Computed values

Li3VSe2Te2 (Cmm2) / DFT (LDA) / electron effective mass m*: 1.75 mₑ
O$_6$Sc$_2$Sr$_3$ (I4/mmm, No. 139), +2.4% isotropic strain within the (001) plane / HSE06+BSE / ground-state direct-exciton binding energy: 0.729 eV / n at 589 nm including e–h interaction: 1.980
NPdTi$_2$ (R$\bar{3}$m, No. 166) / TM / formation energy: -1.18 eV atom⁻¹
PdPt2Sb2 (R-3m), -2% uniaxial strain along [1-100] / hybrid DFT (HSE06) / electronic DOS in a window of about ±0.2 eV centered on the Fermi energy: 0.323 states/eV per atom / strain energy: 1.712 meV/atom / stress along the uniaxial loading direction (positive for tension): -1.293 GPa
RbAsS₂ (Cc, monoclinic) / SevenNet-0 (machine-learned potential) (remark: without LO-TO splitting) / top zone-centre optical mode: 376 cm^-1
Al$_2$BaPtZn (I4mm, No. 107) / SevenNet-l3i5 (machine-learned potential) (remark: without LO-TO splitting) / top zone-centre optical mode: 260 cm^-1
BaIn$_2$Mg$_2$Na (P$\bar{3}$m1, No. 164) / hybrid DFT (HSE06) (remark: without LO-TO splitting) / top zone-centre optical mode: 212 cm^-1
Mg3N2 (R-3c), at 16 GPa / DFT (r2SCAN) / cell volume per atom: 10.7 A^3/atom
HfTaN2 (P-3m1) / optB88-vdW / calculated E$_{gap}$: 0.00 eV
ordered AlAs$_{0.5}$Sb$_{0.5}$ (P$\bar{4}$m2, No. 115), -1.5% [110] uniaxial strain / DFT-PBEsol / cell volume per atom: 25.8 A^3/atom
AcCsOSe (R3m, No. 160) / hybrid DFT (HSE06) / calculated smallest direct gap: 2.675 eV
Co$_4$MnMo$_3$ (I4/mmm, No. 139) / MACE-MPA-0 (machine-learned potential) / elastic Debye temperature θ$_D$: 417.7 K
CdMgS$_5$Zn$_3$ (R3m, No. 160), -1% isotropic strain within the (0001) plane / DFT (r2SCAN) / strain energy: 1.740 meV/atom / mean in-plane stress σ$_∥$ (positive = tensile): -1.329 GPa
L12 FePd$_3$ / SevenNet-l3i5 (machine-learned potential) (remark: without LO-TO splitting) / top zone-centre optical mode: 214 cm^-1
CuAlTe2 (I-42d) / DFT (r2SCAN) / isotropic shear modulus μ (Hill approximation): 27.31 GPa / E$_{Hill}$: 71.00 GPa / elastic stiffness c11: 84.30 GPa / elastic stiffness c12: 47.90 GPa / elastic stiffness c13: 47.27 GPa / elastic stiffness c33: 79.73 GPa
CoFe$_8$Ni$_3$ (C2/m, No. 12) / DFT (r2SCAN) / formation energy: -0.06 eV atom⁻¹